First-principles data

Within r2SCAN+rVV10, rhombohedral Na₂TeCl₆ (R3̄) is found to have a valence-band hole effective mass within the ab plane of 13 mₑ and a hole mass parallel to the c-axis of 7.3 mₑ.

monoclinic C₉H₁₀BrNO (Cc) was studied in r2SCAN+rVV10, where its hole effective mass at 3° from the a axis equals 2.5 mₑ, its effective mass of holes at 3° to the ab-plane normal equals 22 mₑ and its hole effective mass along the b axis equals 44 mₑ.

Within r2SCAN+rVV10, monoclinic Cs₃Tm₂BiTe₆ (C2/m) is found to have a hole effective mass along the b axis of 0.97 mₑ, a hole effective mass at 3° from the a axis of 1.1 mₑ and an effective mass of holes at 3° to the ab-plane normal of 6.5 mₑ.

trigonal CsNpSeS (P3̄m1) was studied in r2SCAN+rVV10, where its valence-band hole effective mass within the ab plane equals 0.53 mₑ.

Na2SnO3 (C2/m) was studied in r²SCAN, where its effective hole mass parallel to a equals 7.6 mₑ, its hole effective mass along the b axis equals 12 mₑ and its hole effective mass perpendicular to the ab plane equals 13 mₑ.

Within r2SCAN+rVV10, monoclinic AcSCl (P2₁/c) is found to have a hole effective mass along the b axis of 0.74 mₑ and a hole mass parallel to the c-axis of 1.1 mₑ.

Within r²SCAN, GaTaO4 (I41md) is found to have a valence-band hole effective mass within the ab plane of 1.8 mₑ and a hole mass parallel to the c-axis of 2.3 mₑ.

monoclinic MnPuCl₅ (C2/c) was studied in r2SCAN+U+rVV10, where its m_h* along [101] equals 9.5 mₑ.

rhombohedral Na₇PaS₆ (R3) was studied in r²SCAN, where its valence-band hole effective mass within the ab plane equals 9.5 mₑ and its hole mass parallel to the c-axis equals 7.7 mₑ.

Within r2SCAN+rVV10, monoclinic Cs₂SrCeSe₄ (P2/m) is found to have a hole effective mass at 18 degrees from the direction perpendicular to the bc plane of 0.80 mₑ, a hole effective mass along the b axis of 1.0 mₑ and a hole effective mass at 18 degrees from the crystallographic c direction of 1.2 mₑ.

monoclinic C₁₁H₁₄BrKN₄O₂Pt (C2/m) was studied in r2SCAN+rVV10, where its hole effective mass at 3 degrees from the crystallographic c direction equals 3.7 mₑ and its hole effective mass at 3 degrees from the direction perpendicular to the bc plane equals 14 mₑ.

monoclinic SrSiN₂ (P2₁/c) was studied in r²SCAN, where its hole effective mass along the b axis equals 0.81 mₑ, its hole effective mass at 3 degrees from the crystallographic c direction equals 0.93 mₑ and its hole effective mass at 3 degrees from the direction perpendicular to the bc plane equals 7.6 mₑ.

Within r²SCAN, tetragonal Tl₂CeO₂F₂ (I4/mmm) is found to have a valence-band hole effective mass within the ab plane of 1.5 mₑ and a hole mass parallel to the c-axis of 0.58 mₑ.

orthorhombic Mg₂BiBr (Cmcm) was studied in r2SCAN+rVV10, where its effective hole mass parallel to a equals 0.098 mₑ, its hole mass parallel to the c-axis equals 0.89 mₑ and its hole effective mass along the b axis equals 12 mₑ.

monoclinic C₁₇H₁₁NO (Pc) was studied in r2SCAN+rVV10, where its effective hole mass parallel to a equals 1.4 mₑ, its hole effective mass along the b axis equals 17 mₑ and its hole mass parallel to the c-axis equals 35 mₑ.

ZnP2O6 (Cc) was studied in r²SCAN, where its hole effective mass along the b axis equals 7.6 mₑ, its hole effective mass along a direction 30° from [101] equals 12 mₑ and its hole effective mass along a direction 10° from [101̄] equals 35 mₑ.

Within r2SCAN+rVV10, sanguite (KCuCl₃) is found to have an effective mass of holes at 6° to the ab-plane normal of 4.7 mₑ and a hole effective mass along the b axis of 23 mₑ.

Within r2SCAN+rVV10, monoclinic ordered Rb₂AuI₀.₅Br₀.₅ (P2/m) is found to have a hole effective mass along the b axis of 2.9 mₑ, a hole effective mass at 15° from the a axis of 7.2 mₑ and an effective mass of holes at 15° to the ab-plane normal of 20 mₑ.

monoclinic Tl₅InCl₆ (C2/m) was studied in r2SCAN+rVV10, where its hole effective mass along a direction 6° from [101̄] equals 0.51 mₑ, its hole effective mass along a direction 6° from [101] equals 0.61 mₑ and its hole effective mass along the b axis equals 0.82 mₑ.

monoclinic SrAcGaS₄ (P2₁/m) was studied in r2SCAN+rVV10, where its hole effective mass along the b axis equals 0.24 mₑ, its hole effective mass at 5° from the a axis equals 2.7 mₑ and its effective mass of holes at 5° to the ab-plane normal equals 8.4 mₑ.

Within r2SCAN+rVV10, monoclinic Ga₂Te₂S (Cc) is found to have a hole effective mass at 10 degrees from the crystallographic c direction of 0.21 mₑ, a hole effective mass at 10 degrees from the direction perpendicular to the bc plane of 1.2 mₑ and a hole effective mass along the b axis of 3.3 mₑ.

monoclinic Rb₂NpPu₂Se₆ (C2/m) was studied in r2SCAN+rVV10, where its effective hole mass parallel to a equals 10 mₑ and its hole effective mass along the b axis equals 15 mₑ.

RbKPtSe2 (Imm2) was studied in r2SCAN+rVV10, where its effective hole mass parallel to a equals 0.82 mₑ, its hole effective mass along the b axis equals 1.5 mₑ and its hole mass parallel to the c-axis equals 36 mₑ.

Within r2SCAN+rVV10, Rb2KMg2Cl7 (I4/mmm) is found to have a valence-band hole effective mass within the ab plane of 4.0 mₑ and a hole mass parallel to the c-axis of 17 mₑ.

Within r²SCAN, orthorhombic CaCuO₂ (Cmcm) is found to have a hole mass parallel to the c-axis of 0.32 mₑ, a hole effective mass along the b axis of 3.3 mₑ and an effective hole mass parallel to a of 41 mₑ.

Within r2SCAN+rVV10, monoclinic Bi₂SeSI₂ (Pm) is found to have a hole effective mass along a direction 5° from [101] of 1.0 mₑ, a hole effective mass along the b axis of 1.7 mₑ and a hole effective mass along a direction 11° from [101̄] of 2.8 mₑ.

monoclinic LiTl₂TiCl₆ (C2/m) was studied in r2SCAN+U+rVV10, where its hole effective mass along the b axis equals 12 mₑ and its effective mass of holes at 13° to the ab-plane normal equals 34 mₑ.

Within r²SCAN, monoclinic LiRhP₂O₇ (P2₁) is found to have a hole effective mass at 7 degrees from the direction perpendicular to the bc plane of 5.5 mₑ, a hole effective mass along the b axis of 9.8 mₑ and a hole effective mass at 7 degrees from the crystallographic c direction of 23 mₑ.

LiAuS (Fddd) was studied in r²SCAN, where its hole effective mass along the b axis equals 0.33 mₑ, its effective hole mass parallel to a equals 1.8 mₑ and its hole mass parallel to the c-axis equals 3.6 mₑ.

monoclinic C₁₄H₁₄O₂S (Pc) was studied in r2SCAN+rVV10, where its hole effective mass at 18 degrees from the direction perpendicular to the bc plane equals 4.0 mₑ, its hole effective mass at 18 degrees from the crystallographic c direction equals 5.7 mₑ and its hole effective mass along the b axis equals 6.3 mₑ.

orthorhombic Cs₂Au₂ZrTe₄ (C222) was studied in r2SCAN+rVV10, where its hole effective mass along the b axis equals 0.58 mₑ, its effective hole mass parallel to a equals 1.1 mₑ and its hole mass parallel to the c-axis equals 1.7 mₑ.

monoclinic VOF (P2₁/c) was studied in r2SCAN+U, where its hole effective mass at 2 degrees from the crystallographic c direction equals 7.0 mₑ, its hole effective mass along the b axis equals 23 mₑ and its hole effective mass at 2 degrees from the direction perpendicular to the bc plane equals 26 mₑ.